- rhombohedral Ca2AsI(10-14) grown on orthorhombic Ba3P4(100): r2SCAN+rVV10 ideal work of separation 0.667 J/m²
- Pnma MoO3(100) on I4/mmm Ba4Sb2O(001): r2SCAN+rVV10 with HSE06 band edges valence band offset E_v(MoO3) − E_v(Ba4Sb2O) -2.87 eV, conduction band offset E_c(MoO3) − E_c(Ba4Sb2O) -0.618 eV
- Fm-3m Cu(100) on P4/nmm ZrS(001): r2SCAN+rVV10 ideal work of separation 1.48 J/m², closest atomic contact across the interface 2.49 Å, junction contact potential 1.35 eV
- P63/mmc Nb2AlC(0001) on Fm-3m Rh(111): r2SCAN+rVV10 ideal work of separation 6.11 J/m², closest atomic contact across the interface 2.45 Å, junction contact potential -0.395 eV
- β-TeO3(11-20) covered by fcc Pb(100), lattice match 2: r2SCAN+rVV10 with HSE06 band edges (remark: this method failed a lab check: a barrier's change between two metals on one substrate) electron Schottky barrier -0.248 eV, hole Schottky barrier 3.39 eV
- AuIn2(111)/1L MoS2 contact: r2SCAN+rVV10 with HSE06 band edges (remark: this method failed a lab check: a barrier's change between two contacts, against spectra) electron Schottky barrier 0.412 eV, hole Schottky barrier 1.67 eV
- cubic LaMg(110) grown on tetragonal CuBSe2(101): r2SCAN+rVV10 (remark: this method failed a lab check: work of separation) ideal work of separation 1.96 J/m²
- cubic FeRh(100) grown on TiO2(100) (P42/mnm): r2SCAN+rVV10 (remark: this method failed a lab check: work of separation) ideal work of separation 1.46 J/m²
- cubic ScPd3(110) grown on fluorite ThO2(110), lattice match 2: r2SCAN+rVV10 closest atomic contact across the interface 2.21 Å, interface dipole 1.61 eV
- amorphous Al0.8Si0.2O0.97N0.42 on GaN: r²SCAN (remark: a learned potential made the glass) volumetric mass density of the gate dielectric 2.76 g/cm³, ion-clamped dielectric constant of the insulator 2.94
- tetragonal TiAl(101) grown on monoclinic ScNbO4(010): r2SCAN+rVV10 closest atomic contact across the interface 1.91 Å, interface dipole 0.524 eV
- orthorhombic BaAg2(121) grown on cubic CoSi(100): r2SCAN+rVV10 ideal work of separation 1.98 J/m², closest atomic contact across the interface 2.50 Å, junction contact potential -1.96 eV
- cubic Rb2O(110) grown on cubic Ca3SnO(110): r2SCAN+rVV10 ideal work of separation 1.13 J/m², closest atomic contact across the interface 2.19 Å, interface dipole -1.85 eV
- P63mc GaN(11-20) on R-3m Ba3V2O8(0001): r2SCAN+rVV10 ideal work of separation 0.674 J/m², closest atomic contact across the interface 2.00 Å, interface dipole 3.30 eV
- europium osmium silicide (EuOsSi2) (P21/m), (001) slab: r²SCAN vacuum work function 4.19 eV
- monoclinic TaON(100) covered by hexagonal Dy(10-10): r2SCAN+rVV10 with HSE06 band edges (remark: this method failed a lab check: a barrier's change between two metals on one substrate; 4f levels left out) electron Schottky barrier 0.566 eV, hole Schottky barrier 2.51 eV